Computed values

Formula & Symmetry & Case & Method & min. Ni-Si distance at max. stress (neighbors defined at zero strain) [Å] & max. Ni-Si interatomic distance at max. stress (zero-strain neighbor list) [Å] \\
\hline
nickel monosilicide (NiSi) & Pnma & MnP-type cell with c > a > b, balanced biaxial tensile strain in (100), normal direction unconstrained & DFT (r2SCAN) & 2.32 & 2.42 \\